Calculated properties

PBE0-D3(BJ)/SMD//B3LYP-D4 with no outer waters run on aqueous conversion of [Ga(C2H7NO)(C2H8NO)(OH)(H2O)2]³⁺ (octahedral, singlet, ligand bound by 2 alcohol OH and 1 amine N, protonated at amine N and coordinated alcohol O ×2) to [Ga(C2H8NO)2(OH)2(H2O)2]³⁺ (octahedral, singlet, ligand bound by 2 alcohol OH, protonated at amine N ×2 and coordinated alcohol O ×2), balanced by liquid water; ligand, in any protonation state: ethanolamine (remark: not checked against measurements) finished: standard Gibbs energy difference (products − reactants) at 25 °C = 24.8 kJ/mol
LC-ωPBE-D3(BJ)/SMD//B3LYP-D4 with no outer waters run on aqueous conversion of [Cu(C5H7NO4)(H2O)]⁻ (distorted T-shaped, singlet, ligand bound by 1 amine N and 1 carboxyl O) to [Cu(C5H7NO4)(H2O)3]⁻ (tetrahedral, singlet, ligand bound by 1 amine N), balanced by liquid water; ligand, in any protonation state: L-glutamate (remark: not checked against measurements) finished: standard Gibbs energy difference (products − reactants) at 25 °C = 30.8 kJ/mol